Calculated properties

Task: estimate the r²SCAN+U result for Cu3Fe4(PO4)6 (space group P-1).
Answer: bulk over shear modulus 2.15, longitudinal sound speed 6.94 km/s, transverse sound speed 3.72 km/s, mean sound speed 4.16 km/s, Debye temperature 556 K and minimum lattice thermal conductivity 1.6 W/(m K)

Task: estimate the r2SCAN result for NbNiPt2 (space group Pmmn) (remark: metallic, and in good metals electrons carry most of the heat).
Answer: electronic thermal conductivity by Wiedemann Franz at 300 K 38 W/(m K), bulk over shear modulus 2.73, longitudinal sound speed 4.99 km/s, transverse sound speed 2.48 km/s, mean sound speed 2.78 km/s, Debye temperature 339 K and minimum lattice thermal conductivity 0.93 W/(m K)

Task: estimate the r²SCAN+rVV10 result for C3H6N7NaO2 (space group C2/c).
Answer: electrons per atom (filled shells, C 2p) 2.4, band centre from the valence band top (filled shells, C 2p) -5.53 eV, electrons per atom (filled shells, O 2p) 5.1, band centre from the valence band top (filled shells, O 2p) -3.06 eV, electrons per atom (filled shells, N 2p) 3.4 and band centre from the valence band top (filled shells, N 2p) -3.87 eV

Q: What does r2SCAN give for BaSbO3 (space group R-3)?
A: The electrons per atom (filled shells, O 2p) is 5.1 and the band centre from the valence band top (filled shells, O 2p) is -3.85 eV.

Q: What does r2SCAN give for YPd7Te2 (space group I4/mmm)?
A: The resistivity times mean free path along worst axis is 27.7 ×10⁻¹⁶ Ω m².

Task: estimate the r2SCAN result for PuP5 (space group P21/m).
Answer: electron mass (at 10° from [10−1]) 0.71 m_e, electron mass (along [101]) 2.9 m_e and electron mass (along b) 5.5 m_e

Q: What does r2SCAN give for BaMgAu4Zn2 (space group R-3m)?
A: The mean interband ε2 from 800 to 2500 nm is 46.

Task: estimate the r2SCAN result for Ag6MnSe4 (space group I-42m).
Answer: mean Bader charge (Ag) 0.30 e, mean Bader charge (Mn) 1.08 e and mean Bader charge (Se) -0.71 e

Task: estimate the r2SCAN result for the 121Sb Mössbauer spectrum of Mg2Au2Sb (space group P4/mbm).
Answer: isomer shift against InSb (Sb) -2.43 mm/s

Task: estimate the r²SCAN+U result for MgNiF4 (space group I4_1md).
Answer: gap slope with pressure 8.2 meV/GPa, theoretical gap slope with log volume -0.94 eV, theoretical least direct gap slope with log volume -0.94 eV, log moment slope with log volume 0.02 and hydrostatic bulk modulus 114 GPa

Q: What does r²SCAN+rVV10 give for C10H20Cl2CuN4O10 (space group P-1)?
A: The nearest neighbours (H–O) is 0.97 Å, the nearest neighbours (H–C) is 1.08 Å, the nearest neighbours (C–O) is 1.25 Å, the nearest neighbours (N–C) is 1.34 Å, the nearest neighbours (C–Cl) is 1.72 Å and the nearest neighbours (Cu–O) is 1.95 Å.

Task: estimate the r2SCAN result for Zr3Te (space group P4/mmm).
Answer: volume 23 Å³/atom